r²SCAN+U+rVV10 run on Mn2Si4O11 in P-1, No. 2 finished: maximum local magnetic moment = 2.96 μB, spontaneous magnetization = 0.00 T, energy gain of the FM state over the most stable alternative spin configuration = -97 meV per magnetic atom
DFT (r2SCAN) run on KZr10O2N9 in R-3m finished: magnetic moment = 0.0 Bohr magnetons per atom